Computed values

r2SCAN+rVV10 gives a 5-atom Mo cluster on bare IrO2(110) (lowest form found, unreacted with the surface) (remark: this method missed its lab check; rests on an intact structure that is metastable against reacting with the surface; the thin slab distorts) a per-atom energy with the bulk metal as zero of 0.67 eV, a binding energy per atom relative to free atoms (positive = bound) of 5.32 eV and a ΔE of fission into supported clusters of size 3 and 2 of -0.54 eV. GGA-PBEsol gives Pb diffusion along the Σ5 (310)[001] symmetric tilt grain boundary in fcc Rh (remark: the same calculation in r2SCAN missed its lab check) an E<sub>seg</sub> relative to the most stable bulk Rh site (negative = bound) of -1.15 eV. LAK on r2SCAN geometries predicts that an In atom (bonded to 6 O; 3.62 Å from the defect) (the higher in coupling of 2 such) at an O vacancy (charge 0; the missing O was bonded to 2 In and 1 Ga; nearest metals In at 1.7 Å, In at 1.9 Å, Ga at 2.6 Å, Ga at 3.1 Å and Ga at 3.4 Å) in amorphous In-Ga-Zn oxide (In:Ga:Zn = 3:2:1) (remark: such values missed their lab check, which had only other elements; a learned potential made the glass) has a ¹¹⁵In NMR quadrupolar coupling parameter C_Q of -207 MHz. BEEF-vdW on rescaled rev-vdW-DF2 geometries gives a single Nb dopant replacing a host atom 2.2 Å under the Ti(0001) surface (remark: the same calculation in rev-vdW-DF2 missed its lab check on pure metals; magnetic, but relaxed without spin; reference state: magnetic, but relaxed without spin) a segregation energy relative to the equivalent site 4.5 Å below the surface (negative if this site is favored) of 0.01 eV. transition-state theory with Eckart tunneling on r2SCAN-D4//ωB97X-D3(BJ) gives the gas-phase abstraction Nb(CH3)3Cl2 + O → Nb(CH2)(CH3)2Cl2 + OH (remark: not checked against measurements; the pair may be trapped as a complex) a log₁₀[k<sub>∞</sub>(100 °C)/(cm³ molec⁻¹ s⁻¹)] of -9.3, a log₁₀[k<sub>∞</sub>(200 °C)/(cm³ molec⁻¹ s⁻¹)] of -9.3, a log₁₀[k<sub>∞</sub>(300 °C)/(cm³ molec⁻¹ s⁻¹)] of -9.3 and a log₁₀[k<sub>∞</sub>(400 °C)/(cm³ molec⁻¹ s⁻¹)] of -9.4. optB88-vdW//rev-vdW-DF2 gives CHCCCH* dissociation to CHCCC* + H* on the RuAl(110) surface exposing both Al and Ru (remark: not checked against measurements) a Δ<sub>r</sub>E for separately adsorbed species of 0.19 eV. PBEsol on HSE06 geometries gives the point defect Li<sub>Mg</sub> in MgO (magnesium oxide) (charge 0, spin 1/2, about C4v symmetry, nucleus: Li with 6 O at 1.97 to 2.30 Å, part of the defect, 2.3 Å from the atom with the most spin) (remark: HSE06, which gave the structure, may spread the hole too far) an isotropic HFCC of ⁷Li of -2.03 MHz, an anisotropic ⁷Li hyperfine constant b (A∥ = a + 2b) of 0.82 MHz, a C<sub>Q</sub>(⁷Li) of 0.03 MHz and a ∫(ρ↑ − ρ↓) dV over the atom's Voronoi cell of 0.001 electrons. HSE predicts that Fe<sub>Ga</sub>–Ca<sub>Ga</sub> in GaN (gallium nitride) (charge 0, spin 2, about Cs symmetry, nucleus: Ga with 4 N at 1.93 to 1.98 Å, 3.13 Å from the atom with the most spin, mean of 2 alike) (remark: the isotropic part lacks core polarization) has a ⁶⁹Ga isotropic hyperfine coupling of 10.5 MHz and a b(⁶⁹Ga) (axial hf term, A∥ = a + 2b) of 0.72 MHz. r2SCAN+rVV10 predicts that orthorhombic (oIII, Pca2_1) Hf<sub>0.5</sub>Zr<sub>0.5</sub>O<sub>2</sub> with 1.56% of its oxygen sites left vacant without charge compensation (film constrained in plane to the (111) net of the polar phase, biaxially strained by 0%, own lowest-energy orientation, alloy modeled by one Hf<sub>16</sub>Zr<sub>16</sub>O<sub>63</sub> SQS) (remark: not checked against measurements) has a relative energy (polar Pca2_1 film = 0) of 0.0 meV per formula unit. LAK on r2SCAN geometries predicts that a Ga atom (bonded to 4 O; 3.98 Å from the defect) at interstitial H (charge -1; as H on metal; nearest metals Ga at 1.7 Å, In at 2.1 Å, Zn at 3.5 Å, Ga at 3.6 Å and Ga at 3.8 Å) in amorphous indium gallium zinc oxide with an atomic ratio of In:Ga:Zn = 1:2:1 (remark: such values missed their lab check; a learned potential made the glass; usually not the lowest form at this charge; includes a lasting rearrangement of the glass) has a ⁷¹Ga C_Q of -18.0 MHz. transition-state theory on rev-vdW-DF2//r2SCAN+rVV10 gives the reaction PH2C(CH3)3(g) → PHC(CH3)3* + H* (dissociative adsorption; PHC(CH3)3 goes to the Al atom and H to the Sb atom) at two bonded surface atoms (bare Al and bare Sb) on AlSb(110) clean surface (1.61 nm² simulation cell) (remark: r2SCAN+rVV10 missed its lab check on barriers) a log k (base 10, s⁻¹) referenced to the adsorbed state, T = 400 °C of 2.7, a log k (base 10, s⁻¹) referenced to the adsorbed state, T = 550 °C of 4.6 and a log k (base 10, s⁻¹) referenced to the adsorbed state, T = 700 °C of 5.9. r2SCAN+rVV10 gives the etch step (*NH)2(*O)Si(OH) + HF(g) + NH3(g) → (*NH)2(*O)SiF + H2O(g) + NH3(g) (HF replacing OH, with NH3 as the proton's relay) on Si<sub>2</sub>N<sub>2</sub>O (amorphous, surface groups per nm²: 1.7 NH<sub>2</sub>, 3.4 OH, 3.4 NH) (attack on the 1.62 Å bond of the Si with pre-reaction bonds to O (1.62, 1.66 Å) and N (1.70, 1.73 Å), in a cell of 1.18 nm²) (remark: this method missed its lab check on barriers; a higher saddle may lie on the way; its edge-sharing tetrahedra may be unusually reactive; one patch of a glass that a learned potential made; one site of one small amorphous model; the saddle covers only a later part of the step; the surface is metastable, as it has a lower form) a TS energy relative to isolated reactants of -0.44 eV. r2SCAN+rVV10 with PBEsol's Born charges and ε∞ predicts that perovskite SrZrO3 with 2 Bi for Sr and 1 Sr vacancy in 8 formula units (lowest arrangement found, stress-free, space group Pm, pseudocubic axes a ≤ b ≤ c, single domain at 0 K and fixed strain) (remark: not checked against measurements; the cell is polar, so this may be a frozen ferroelectric's response) has a relative permittivity ε<sub>r</sub> in the a direction from the D–E chord between ±1 MV/cm of 46.7, an induced polarization P<sub>ind</sub> (1 MV/cm, E ∥ a) of 4.04 μC cm⁻² and a stored energy density ∫E dP from 0 to 1 MV/cm along a of 2.01 J/cm³. HSE predicts that an interstitial O2 molecule in amorphous In-Ga-Zn oxide (In:Ga:Zn = 2:1:2) (mean over sites beside voids) (remark: a learned potential made the glass; not checked against measurements; it may sooner change its charge at most sites; a lower hop is often missed; one hop doesn't show how mobile it is; the sites that gave a value needn't be typical) has a lowest single-hop migration barrier of O<sub>2</sub> in charge state 0 of 1.31 eV. HSE predicts that Cu<sub>i</sub>–Mg<sub>Si</sub> in alpha-quartz silica (charge +2, spin 3/2, about C1 symmetry, nucleus: O with 1 Si at 1.68 Å and 1 Mg at 1.93 Å, 3.18 Å from the atom with the most spin) has a local p-channel spin population (PAW-sphere projection) of 0.672 electrons. binary-encounter-Bethe (BEB) theory on Hartree-Fock orbitals with an ωB97M-V threshold predicts that gaseous CHFClBr (name: bromochlorofluoromethane) (remark: this method missed its lab check) has a maximum total electron-impact ionization cross section of 9.44 Å². transition-state theory on HSE06-D3(BJ)//r2SCAN+rVV10 with a ωB97M-V cluster correction predicts that the reaction N-H* + N-Si(NH2)3* → (N)2Si(NH2)2* + NH3 (condensation; following N-H* + SiCl4 → N-SiCl3* + HCl and then N-SiCl3* + NH3 → N-SiCl2(NH2)* + HCl and then N-SiCl2(NH2)* + NH3 → N-SiCl(NH2)2* + HCl and then N-SiCl(NH2)2* + NH3 → N-Si(NH2)3* + HCl; the grafted Si is bonded to one NH of the surface) on (0001) surface of β-Si<sub>3</sub>N<sub>4</sub> covered with NH<sub>2</sub> (6.0 nm⁻²) and NH (6.0 nm⁻²) (computational cell spanning 1.50 nm^2) (remark: not checked against measurements; a higher saddle may lie on the way) has a barrier-crossing rate constant at 100 °C expressed as log10(k/s⁻¹) of -16.9, a barrier-crossing rate constant at 200 °C expressed as log10(k/s⁻¹) of -10.9, a barrier-crossing rate constant at 300 °C expressed as log10(k/s⁻¹) of -7.0 and a barrier-crossing rate constant at 400 °C expressed as log10(k/s⁻¹) of -4.2. r²SCAN predicts that the point defect Pd<sub>Zn</sub> in ordered Mg<sub>0.125</sub>Zn<sub>0.875</sub>Se (F-43m, No. 216) (alloy with ordered site occupancy, 4b crystallographic site with 4 adjacent selenium atoms, 2.47 Å away on average) (remark: this charge state isn't settled) has a Bader charge on Pd for defect charge state q = +1 of 0.36 e. optB88-vdW on rev-vdW-DF2 geometries gives an ordered monolayer of the thiol C18H38S (R-SH → RS* + H*, R = octadecyl, H* on a surface anion) on bare α-Al2O3(0001) (3.41 molecules per nm², 2 per cell) (remark: not checked against measurements) a ΔE<sub>rxn</sub> per molecule (vs uncoated surface + gas, negative if favourable) of -3.56 eV. PBEsol on HSE06 geometries gives F<sub>i</sub>–B<sub>Ge</sub> in zinc-blende Si<sub>0.5</sub>Ge<sub>0.5</sub> (an ordered alloy, charge -1, spin 1/2, about Cs symmetry, nucleus: B with 4 Si at 2.02 to 2.09 Å, part of the defect, 4.92 Å from the atom with the most spin) (remark: this charge is never the stable one; probably depends on the cell's size) an a<sub>iso</sub>(¹¹B) of -0.12 MHz, a dipolar hyperfine coupling T of ¹¹B (A∥ = a<sub>iso</sub> + 2T) of 0.19 MHz, a nuclear quadrupole coupling constant of ¹¹B of -0.36 MHz and a ∫(ρ↑ − ρ↓) dV over the atom's Voronoi cell of 0.002 electrons. r2SCAN+rVV10 predicts that the etch step Br2(g) → Br (on a further Ge) + Br (on the site's own Ge), with the surface's Ge-Ge and Ge-Ge (the named bond) parted (the first reaction of Br2 near the Ge-Ge back bond of (*Ge)2GeBr2; once the site has reacted with 1 HBr) on Ge(111) with every top Ge atom bearing a single H (in-plane supercell area: 1.25 nm2) (remark: this method missed its lab check on barriers; a lower path may exist; another bond may react more easily) has an intrinsic barrier from the adsorbed state of 0.75 eV, a transition state energy with respect to the separated reactants of 0.27 eV and a reverse barrier of 0.39 eV. transition-state theory on HSE06-D3(BJ)//r2SCAN+rVV10 with a ωB97M-V cluster correction predicts that the reaction Si-H* + Zr(NMe2)4 → Si-Zr(NMe2)3* + HNMe2 (ligand exchange on a hydrogen-ended surface) on (111) face of silicon with one hydrogen atom chemisorbed on every outermost atom (computational cell spanning 1.15 nm^2) (remark: not checked against measurements; a lower path may exist) has a decadic logarithm of the unimolecular rate constant (s⁻¹) for reaction of the adsorbed complex at 100 °C of 2.5, a decadic logarithm of the unimolecular rate constant (s⁻¹) for reaction of the adsorbed complex at 200 °C of 4.7, a decadic logarithm of the unimolecular rate constant (s⁻¹) for reaction of the adsorbed complex at 300 °C of 6.1 and a decadic logarithm of the unimolecular rate constant (s⁻¹) for reaction of the adsorbed complex at 400 °C of 7.2. rev-vdW-DF2//r2SCAN+rVV10 predicts that the reaction H2O(g) → O(surface) + H2(g) on bare ZrN(100) following oxygen adsorption, 19.1 × 10¹⁴ cm⁻² O added (in-plane supercell area: 0.84 nm2) (remark: not checked against measurements; a rebuilt layer, which a real surface needn't reach; the slab may be too thin) has a mean ΔE<sub>rxn</sub> from zero up to this coverage of -0.98 eV. r²SCAN gives an In atom (with a share of the trapped electrons; neighbours O at 2.08, 2.15, 2.19 and 2.35 Å; nearest metal In at 2.93 Å; 2.26 Å from the defect) at interstitial H (charge -1; as a hydroxyl; nearest metals Zn at 2.2 Å, In at 2.3 Å, In at 2.4 Å, In at 2.6 Å and Zn at 2.7 Å) in amorphous oxide of In and Zn in the atomic ratio 2:1 (remark: not checked against measurements; a learned potential made the glass; it may ionize in a larger cell; metals trap two of the electrons, and in HSE06 such forms are almost never as stable as charge +1; includes a lasting rearrangement of the glass; without the cell's charged background, about 0.2 eV higher per unit of positive charge; with the core hole its sign may differ) an initial-state ΔBE(In 1s) vs. the In mean in the defect-free film of 0.09 eV and a defect-induced initial-state shift in the In 1s binding energy of the same atom of 0.40 eV. r2SCAN ΔSCF gives an O atom (bonded to 2 Ti at 2.02 Å and 2 Zr at 2.08 to 2.80 Å; 2.3 Å from the defect's centre; 1.4 Å outside the electrode's outer plane that the polarization points away from) at interstitial F (2.1 Å into the orthorhombic Hf0.5Zr0.5O2 from the electrode's outer plane that the polarization points away from) in a stack of orthorhombic-phase Hf<sub>0.5</sub>Zr<sub>0.5</sub>O<sub>2</sub> with TiN(111) top and bottom electrodes and 5.6 O atoms added per nm² (remark: atoms' shifts narrowly missed their lab check; one small model of the interface; the oxide has a head-to-head domain wall; the oxide's binding energies are probably too high) an O 1s core-electron binding energy (CEBE) from the Fermi level, with one-line calibration to experiment of 530.43 eV. PBEsol ΔSCF on HSE06 geometries gives an O atom (bonded to 3 Al at 1.82 to 1.88 Å; 4.3 Å from the defect's centre; 4.4 Å into the amorphous Al2O3 from the interface at the N face (000-1) of GaN) at interstitial H (charge +1; 2.6 Å into the amorphous Al2O3 from the interface at the Ga face (0001) of GaN) in a stack of Al<sub>2</sub>O<sub>3</sub> layer on the (0001) surface of GaN (remark: atoms' shifts narrowly missed their lab check; one small model of the interface; the glass has partly ordered) an O 1s binding energy shift with respect to the same atom without the defect of 0.29 eV, an initial-state part of the defect-induced O 1s BE shift (same atom, with vs. without the defect) of 0.29 eV and a final-state (screening) contribution to the O 1s binding energy shift relative to the same atom in the defect-free structure of 0.00 eV. r²SCAN predicts that a self-supporting film (orientation (112), thickness 1.09 nm) of NbP (niobium phosphide) (I4<sub>1</sub>md, No. 109) (10 atomic layers thick, inequivalent surfaces, Nb-terminated top covered by an ordered fluorine overlayer at 3.4 atoms nm⁻²) (remark: not checked against measurements; magnetic here, unlike the bulk, perhaps spuriously) has an adsorption energy per F atom relative to ½ F<sub>2</sub> (negative = bound, no ZPE) of -4.92 eV. r2SCAN on r2SCAN+rVV10 geometries predicts that the reaction Ge-Ge + NH3 → Ge-NH2 + H-Ge of one molecule with one Ge-Ge bond in amorphous GeSe network (at one 2.5 Å bond picked for a low transition state, with the attacked Ge bonded to 4 Ge, and the leaving Ge to 3 Se and 1 Ge at angles of 92°, 93° and 148° to the bond) (remark: not checked against measurements; a learned potential made the glass) has an energy of the pre-reaction complex relative to the gas-phase molecule and the bare glass of 0.73 eV. rev-vdW-DF2 predicts that the reaction CH2CH2NCH2* → C2H4* + CH2N* on Al-terminated Ni2Al3(10-11) has a breaking C-N bond distance at the TS of 2.37 Å, a TS imaginary mode frequency with a frozen slab (absolute value) of 201 cm^-1, a net charge on the adsorbate at the saddle point (Bader partitioning) of -2.35 e and a ZPE difference between transition state and initial state of -0.09 eV. RPBE//r2SCAN+rVV10 gives F/Nb(110) with 13.0 F atoms nm⁻² adsorbed on the originally clean surface (in-plane supercell area: 0.92 nm2) (remark: r2SCAN+rVV10 missed its lab check on level shifts) an E<sub>vac</sub> − E<sub>F</sub> of 4.74 eV and a change in work function from the unmodified surface of 0.36 eV. ωB97M-V/SMD//B3LYP-D4 gives the aqueous cleavage of the Ge-Si bond of GeH2F-SiH3 (a cluster model of SiGe) by OH⁻ (3 further explicit waters, etchant at 1 mol/L, associative path) (remark: this method missed its lab check; ωB97M-V's barriers for Ge and SiGe are far above those from measured etch rates) an electronic part (gas phase) of the Gibbs activation barrier at 25 °C of 86.0 kJ mol⁻¹, an implicit solvation contribution to the free energy barrier at 25 °C of 22.2 kJ mol⁻¹, a zero-point component ΔE<sub>ZPE</sub> of the Gibbs activation energy at 25 °C of -15.6 kJ mol⁻¹, a thermal enthalpy correction to ΔG‡ (excluding ZPE) at 25 °C of -1.6 kJ mol⁻¹ and a contribution of the entropy of activation to ΔG‡ at 25 °C (−TΔS‡) of 1.8 kJ mol⁻¹. PW6B95-D3(BJ)//ωB97X-D3(BJ) (ωB97X-V for some structures) predicts that the gas-phase addition MoO2(acac)2 + CH3OH → MoO(CH3O)(acac)2(OH) (acac: acetylacetonate) (remark: not checked against measurements) has a ΔH<sub>r</sub>(T = 298 K) of 11.7 kJ mol⁻¹.